| crystal | symmetry | case | method | remark | result |
|---|---|---|---|---|---|
| ordered Hf0.75Zr0.25O2 | I-42m | point defect Sc_{Hf} (site 2 of 2), 1 of 12 replaced | LDA | - | calculated width of the largest electronic gap close to E_F 4.321 eV; calculated energy separation between the highest filled and lowest empty states 0.000 eV |
| AuNi5Te8 | I-4m2 | Co substituting for Ni (4-fold site), 1 in 10 | r²SCAN+rVV10 | - | D(E) averaged from about 0.4 eV below to about 0.4 eV above E_F 0.591 states/eV per atom |
| InCoIrHf(110) slab | F-43m | film 6.7 angstroms in thickness | PBEsol | doubtful: the cells may be in different spin or electronic states, so their differences needn't come from the stated change | magnetic moment per atom 0.03 μ_B/atom |
| BiBa2KO5(100) slab | Immm | film 8.6 angstroms in thickness | vdW-DF3-opt2 | - | EA 2.83 eV |
| In2Zn5Te6Se2 | Cm | - | HSE06 | - | average bond length from Se to its 3 closest atoms 2.538 Å; average bond length from Te to its 3 closest atoms 2.685 Å |
| NbRhP | Pnma | - | optPBE-vdW | - | D(E) averaged from about 0.4 eV below to about 0.4 eV above E_F 0.627 states/eV per atom |
| Ti7TaSi7Ge | Pm | neutral point defect V_{Si} (site 1 of 7), 32-atom host supercell, chemical potentials taken from the elemental phases | PET-OMat-S (machine-learned potential) | - | defect formation enthalpy ΔH_f 1.97 eV |
| ZrSnSe4 | - | sheet | PBEsol | - | work function 5.86 eV |
| La2AsSb | P63/mmc | neutral La vacancy, 32-atom cell, from the pure elements | r²SCAN | - | defect formation enthalpy ΔH_f 6.13 eV |
| ZrTiZn4 | F-43m | In substituting for Zn, 1 in 16 | PBEsol+DMFT | - | max. long-lived d moment (PM state) 1.136 Bohr magnetons; max. instantaneous d moment 1.972 Bohr magnetons |
| PdY2Ca(110) slab | P4/mmm | film 10.0 angstroms in thickness | PBEsol | - | calculated energy gap 0.00 eV |
| CuCo5(11-20) slab | P-6m2 | film 6.2 angstroms in thickness | r²SCAN | - | work function 4.46 eV |